First-principles data

Cs2NaAlCl6 (Fm-3m) was studied in PET-OMat-S+D3(BJ) (machine-learned potential), where its V/N equals 27.0 A^3/atom.
In3Ga2P4As (R3m) (at 8 GPa) was studied in PBE+D3, where its me* equals 0.12 m_0.
A nanosheet of MgMnBr4 was studied in PBE, where its net spin moment equals 0.83 μB/atom.
Co2SSb2O (Pm) was studied in PET-OMAD-S (machine-learned potential) (remark: without LO-TO splitting), where its ω_max(Γ) equals 401 cm⁻¹.
Ga4TeSe3 (P-3m1) (+4.5% shear, axes [11-20] and [0001]) was studied in HSE06@PBE, where its calculated minimum direct energy gap equals 1.300 eV.
Within LDA, Ti2SSe3 (P3m1) is found to have a DOS within ~0.2 eV of EF of 0.310 states/eV per atom.
Within PBE, Ni3VCrSb4 (P63/mmc) is found to have a largest local spin magnetic moment μ_spin of 1.450 μB.
Within PBEsol, In2Cu (Fm-3m) (uniaxial strain ε = +0.8% along [001]) is found to have a DOS within ~0.2 eV of EF of 0.339 states/eV per atom, a Fermi-surface average of vF of 12.69 10⁵ m/s, an E_strain of 0.452 meV/atom and a longitudinal stress in uniaxial tension (+) or compression (−) of 0.873 GPa.